First-principles data

| Compound | Symmetry | Case | Functional | Remark | Result |
|---|---|---|---|---|---|
| OH⁻-induced splitting of NbO(OH)2-ONbO(OH)2 (Nb2O5 model cluster) at its Nb–O bond under aqueous conditions | - | 3 additional explicit water molecules, 1 M etchant, hydrolysis | B3LYP-D4/C-PCM | this method missed its lab check; the metal has fewer neighbors than in many solids, so may react far more easily than its film; the metal may hold too few waters; ωB97M-V's barriers on metals are below measured ones; forms with a further bridge, which can be much lower, were left out | Gibbs energy rise at 25 °C (between the two points that set ωB97M-V's barrier) 44.5 kJ/mol |
| orthorhombic SrIn | Fdd2 | at the r2SCAN equilibrium geometry, lattice constants ordered c < a < b | DFT-r2SCAN | its Fermi surface is small, so slight doping could change this greatly | product ρλ of resistivity and mean free path (constant mean free path, along a) 106 ×10⁻¹⁶ Ω m²; product ρλ of resistivity and mean free path (constant mean free path, along b) 190 ×10⁻¹⁶ Ω m²; product ρλ of resistivity and mean free path (constant mean free path, along c) 249 ×10⁻¹⁶ Ω m²; product ρλ of resistivity and mean free path (constant mean free path, from the conductivity's mean over directions) 160 ×10⁻¹⁶ Ω m² |
| amorphous InGaZnO4 with a low mass density of 5.53 g cm⁻³ | - | O atom (bonded to 2 In and 1 Zn; to 3 In and 1 Zn without the defect; 3.89 Å from the defect) at an O vacancy (charge +2; the missing O was bonded to 2 In, 1 Ga and 1 Zn; nearest metals Ga at 2.0 Å, Zn at 2.0 Å, In at 2.2 Å, In at 2.7 Å and In at 2.8 Å) | LAK on r2SCAN geometries | such values missed their lab check; a learned potential made the glass; the sign means little, as η is near 1 | quadrupole coupling C_Q of ¹⁷O -3.24 MHz |
| ruthenium at the Σ5 (001) twist grain boundary in body-centered cubic molybdenum | - | one solute per 0.99 nm² of GB, occupying the Mo site that is most compressed | DFT-r2SCAN | this method missed its lab check | segregation energy from a substitutional site in bulk Mo (negative if bound) -0.75 eV |
| AlN(10-10) fully covered with Al–NH2 and N–H groups (one adsorbate per top-layer Al or N) | - | band of the symmetric N-H stretch of NH2 bonded to Al and Hf (one mode per cell) at the reacting site after the step N-H* + HfCl4 → N-HfCl3* + HCl, cell covering 0.9 square nanometres | r2SCAN+rVV10 | noisy force constants; the product may have lower forms | Cartesian force constant between the bond's two atoms (along the bond) 38.9 eV/Å² |
| amorphous indium gallium oxide with an atomic In:Ga ratio of 1:2 | - | Ga atom (bonded to 5 O; 3.48 Å from the defect) at an O vacancy (charge +2; the missing O was bonded to 1 In and 2 Ga; nearest metals Ga at 1.7 Å, Ga at 1.9 Å, In at 2.2 Å, In at 3.2 Å and Ga at 3.5 Å) | DFT-r2SCAN | such values missed their lab check; a learned potential made the glass; the sign means little, as η is near 1 | quadrupole coupling C_Q of ⁷¹Ga -8.0 MHz; field-gradient asymmetry η 0.93 |
| beta-Si3N4 | P63/m | C-H pair (C_{Si}–H_{i}), charge 0, spin 1/2, about Cs symmetry, nucleus: Si with 4 N at 1.73 Å, 4.87 Å from the atom with the most spin, mean of 2 alike | DFT-HSE06 | this charge is never the stable one; the isotropic part lacks core polarization | principal ²⁹Si hyperfine value (smallest in size) -2.81 MHz; principal ²⁹Si hyperfine value (middle in size) -2.91 MHz; principal ²⁹Si hyperfine value (largest in size) -3.66 MHz |
| a-TiO2 | - | one Ne atom | transition-state theory on r2SCAN+rVV10 | not checked against measurements; a learned potential made the glass; uncertain by an order of magnitude or more; a real film may be far more permeable; in some cells the barrier is only a lower bound for its path, or the top is approximate, as no saddle converged | log10 of the permeability in mol/(m s Pa) (dilute gas, 25 °C, median over 5 cells) -47.2; log10 of the permeability in mol/(m s Pa) (dilute gas, 200 °C, median over 5 cells) -35.0; log10 of the permeability in mol/(m s Pa) (dilute gas, 400 °C, median over 5 cells) -28.8 |